Computed values

At the HSE06+D3(BJ) level, As4S5 (P21/m) (at 1 GPa) (remark: without LO-TO splitting) shows a maximum zone-center phonon frequency (no LO-TO splitting) of 405 cm-1. At the DD-RSH-CAM level, rhombohedral ordered In$_{0.5}$Al$_{0.5}$N (R3m, rhombohedral) (-0.8% biaxial strain in the (10-10) plane) shows a calculated smallest direct gap of 2.164 eV. When In0.5Al0.5N (alloy, wurtzite, P63mc) is measured, the optical gap is 2.56 eV (film, sputtered on sapphire, degenerate n-type 10^20-10^21 cm-3, Burstein-Moss shifted). At the MACE-MPA-0 (machine-learned potential) level, Ca2NiAuIn4 (Amm2) shows a G$_{H}$ of 23.55 GPa, an aggregate Young's modulus Y (VRH) of 60.94 GPa, a highest zone-center phonon frequency of the computed cell of 160.9 cm-1, an excess enthalpy over a mechanical mixture of Cmcm CaNiIn$_{2}$ and Cmcm CaAuIn$_{2}$ of 5.565 meV/atom, a Voigt-Reuss-Hill Poisson ratio ν$_{VRH}$ of 0.294 and a polycrystalline longitudinal elastic wave velocity v$_{l}$ of 3.371 km s⁻¹. According to HSE12s, trigonal Fe$_{2}$SrSb$_{2}$ (P-3m1, trigonal) (remark: doubtful: it relaxed to a cell whose proportions differ from the given one's by over 8%) has a calculated band-gap energy of 0.0 eV. At the HISS+SOC level, SrPdCd4 (P-6m2) shows an electronic density of states near the Fermi level (within about 0.2 eV) of 0.423 states/eV per atom. At the PBEsol+D3(BJ) level, NaLi2PBr6 (R-3) shows a calculated band-gap energy of 2.8 eV. According to r2SCAN meta-GGA, trigonal Al$_{2}$Mg$_{2}$S$_{3}$Te$_{2}$ (P-3m1, trigonal) has a hole eff. mass (directional harmonic avg.) of 0.372 m_0. According to rVV10, monoclinic LuBrI$_{2}$ (P2$_{1}$/m, monoclinic) (-0.75% biaxial strain in the (010) plane) (remark: without LO-TO splitting) has a maximum zone-center phonon frequency (no LO-TO splitting) of 156 cm-1. According to QSGW, orthorhombic CClN (Pmmn, orthorhombic) has a calculated band-gap energy of 10.3 eV. At the r2SCAN meta-GGA level, hexagonal Cu$_{3}$Rh (P-6m2, hexagonal) shows a ρλ perpendicular to the c-axis of 5.912 10⁻¹⁶ Ω m² and a ρ × λ parallel to the c axis of 11.13 10⁻¹⁶ Ω m². At the DFT (PBEsol) level, orthorhombic CrW$_{2}$Ta (Imm2, orthorhombic) shows a formation energy of 0.0 eV per atom. According to r²SCAN+D3(BJ), monoclinic Nb$_{2}$TaS$_{6}$H$_{3}$ (Cm, monoclinic) (on the lattice of TaNb2Se6H3) has a lowest ω$_{opt}$(Γ) (< 0 if imaginary) of 140.5 cm-1. At the r²SCAN+rVV10 level, monoclinic Mg$_{2}$Si$_{2}$PSbAs$_{2}$ (C2, monoclinic) shows a volume per atom of 24 Å3/atom. At the PET-OMat-S (machine-learned potential) level, NaMoCl6 (R-3) (remark: without LO-TO splitting) shows a maximum zone-center phonon frequency (no LO-TO splitting) of 345 cm-1. According to r2SCAN meta-GGA, tetragonal GaTaZr (P4/nmm, tetragonal) has an electronic density of states near the Fermi level (within about 0.2 eV) of 0.748 states/eV per atom, a ħω_p (directional average) of 4.625 eV, a bare in-plane plasma frequency ω$_{p}$,ab of 5.221 eV, a ħω_p,c of 3.105 eV, an orientationally averaged ρλ figure of merit of 10.88 10⁻¹⁶ Ω m² and a ρλ perpendicular to the c-axis of 8.785 10⁻¹⁶ Ω m². According to DFT (PBEsol), Zr$_{2}$CS MAX phase (P6$_{3}$/mmc, hexagonal) (-1.5% biaxial strain in the (10-10) plane) has an electronic density of states near the Fermi level (within about 0.2 eV) of 0.199 states/eV per atom, an E$_{strained}$ − E$_{unstrained}$ of 8.057 meV/atom and a mean biaxial stress (tension positive) of -5.779 GPa. According to vdW-DF, hexagonal CdCsP (P6$_{3}$/mmc, hexagonal) (remark: without LO-TO splitting) has a maximum zone-center phonon frequency (no LO-TO splitting) of 235 cm-1. At the vdW-DF3-opt1 level, tetragonal SrGe$_{2}$Bi (P4/mmm, tetragonal) shows an electronic density of states near the Fermi level (within about 0.2 eV) of 0.581 states/eV per atom. At the DFT (PBEsol) level, tetragonal InScY$_{2}$N$_{4}$ (P4/mmm, tetragonal) (-1% biaxial strain in the (001) plane) shows an E$_{strained}$ − E$_{unstrained}$ of 3.368 meV/atom and a mean biaxial stress (tension positive) of -3.996 GPa. At the M06-2X level, orthorhombic Zn$_{2}$BeS$_{3}$ (Imm2, orthorhombic) shows a calculated smallest direct gap of 6.691 eV. According to DFT (PBEsol), orthorhombic PbTa$_{2}$ (Cmcm, orthorhombic) has an electronic density of states near the Fermi level (within about 0.2 eV) of 0.549 states/eV per atom, a G$_{H}$ of 73.23 GPa, an aggregate Young's modulus Y (VRH) of 191.5 GPa, a Voigt-Reuss-Hill Poisson ratio ν$_{VRH}$ of 0.307, a polycrystalline longitudinal elastic wave velocity v$_{l}$ of 4.014 km s⁻¹ and an aggregate shear-wave velocity V$_{S}$ of 2.117 km s⁻¹. According to HISS+SOC, triclinic PbZrSrO$_{5}$ (P-1, triclinic) has a calculated smallest direct gap of 3.523 eV. At the DFT-LDA level, monoclinic RbCsGe$_{2}$F$_{6}$ (Pm, monoclinic) shows a volume per atom of 18 Å3/atom. According to r2SCAN meta-GGA, orthorhombic NbAlO$_{4}$ (P2$_{1}$2$_{1}$2, orthorhombic) has an a of 4.495 Å, a b-axis lattice constant of 4.947 Å, a unit cell dimension c of 5.488 Å, a density of 5.004 g/cm³ and an average nearest-neighbour interatomic distance of 1.918 Å.